Simulation summary

Crystal  Symmetry  Case  Method  Result
LiLuTeS  P3m1  -  G0W0 from r2SCAN (with r2SCAN's spin-orbit coupling added)  calculated least direct gap by G0W0 with spin-orbit coupling 3.94 eV; calculated excess of the least direct gap over the band gap by G0W0 with spin-orbit coupling 1.08 eV
Y5AsS4  Immm  (010) surface  r2SCAN  work function 2.35 eV
lead bismuth oxybromide (PbBiO2Br)  I4mm, #107  -  HSE06+D3  magnetic moment 0.00 μB/atom
half-Heusler PdSnTi  -  -  HSE06  calculated least direct gap 1.65 eV; calculated band gap with spin-orbit coupling 0.71 eV
Al5Cu2Zr  I4/mmm, #139  -  isotropic Eliashberg theory in r2SCAN  superconducting temperature by isotropic Eliashberg theory 0.0 K
Nb4O5  P42/nmc  -  r2SCAN  largest atomic moment 0.17 μB; magnetisation 0.00 T; lead of parallel spins over the best other order -13 meV per magnetic atom
AgCd2GaTe4  I-42m  -  DD-r2SCANH with spin-orbit coupling  excess of the least direct gap over the band gap by DD-r2SCANH 0.00 eV
InNi2Ti3  P4/mmm, #123  -  r2SCAN  bulk modulus 131 GPa